Calculations on the (010) surface of Mo2C (space group Pbcn) (12.1 Å film) with BLYP (remark: doubtful: it includes the strain energy of another functional's geometry) yield a surface energy of 2.41 J/m².
Calculations on Zr₅Hf₃C₂N₆ (space group Pm) with revTPSS yield a density of states within about 0.4 eV of the Fermi level of 0.278 states/eV per atom.
Calculations on a phosphorus-for-sulfur substitution (P(S)) in 2H-molybdenum(IV) sulfide (under +0.75% of biaxial strain in the (0001) plane, 1 in 16) with SevenNet-l3i5+D3(BJ) (machine-learned potential) yield a substitution energy of 1.06 eV.
With r²SCAN, we obtain for the (100) surface of hafnium orthosilicate (space group Pmn2₁) (6.0 Å film) an electron affinity of 2.87 eV.